Computed values

- Cs2Ag2TiTe4 (C222, orthorhombic): GGA-PBEsol (remark: without LO-TO splitting) top optical phonon 275 cm-1
- YTl2InCl6 (R3, rhombohedral): HSE (remark: without LO-TO splitting) top optical phonon 256 cm-1
- L21 GdCu2In: HSE (remark: without LO-TO splitting) top optical phonon 156 cm-1
- CuNbO3 (C2/m, monoclinic): MACE-MPA-0+D3(BJ) (machine-learned potential) (remark: without LO-TO splitting) top optical phonon 855 cm-1
- ZnP2 (Pna2_1, orthorhombic): AM05 (remark: without LO-TO splitting) top optical phonon 470 cm-1
- Ga5P4Sb (R3m), at 3 GPa: PET-MAD-S 1.6 (machine-learned potential) (remark: without LO-TO splitting) top optical phonon 399 cm-1
- Li3LaSb2 (P-3m1), on the lattice of Li3LaBi2: GGA-PBEsol (remark: without LO-TO splitting) top optical phonon 349 cm-1
- MoSi2-type Cr2Al, ε_[100] = +1%, uniaxial: PET-OMat-S (machine-learned potential) (remark: without LO-TO splitting) top optical phonon 368 cm-1